Q: What does HSE12s give for V6Cr2Mo3In (space group Immm)?
A: The theoretical band gap is 0.00 eV.